Calculated properties

1. 4H-SiC, nearest-neighbor F_C–Ga_Si pair, 4H polytype, charge +1, spin 1/2, on the hexagonal site of Si and the quasi-cubic site of C, about C1 symmetry, nucleus: C with 4 Si at 1.85 to 1.89 Å, 1.85 Å from the atom with the most spin: DD-PBE0 on HSE06 geometries (remark: this charge is never the stable one) isotropic ¹³C hyperfine coupling a 3.80 MHz, axial ¹³C hyperfine coupling b (A∥ = a + 2b) 3.55 MHz, net spin on the atom (in its Voronoi cell) 0.036 electrons